Fe4Co5 (space group I4/mmm), (110) surface by r2SCAN → specific surface energy 2.47 J/m²
tetragonal SrAg6Sn2 (space group P4/mmm), (102) surface by r2SCAN → specific surface energy 0.73 J/m²